DFT results

compound	symmetry	system	method	calculated electronic band gap [eV]
Ru6Al5P	Immm	-	HSE	0.0
AlInGa3P5	Cm	-	HSE	2.2
Au2Sn3	R-3c	(10-10) facet, film 8.4 angstroms in thickness	HSE	0.0
Rb2SrSn2Se4	C2/m	(0 1 0) facet, film 8.4 angstroms in thickness	HISS	2.1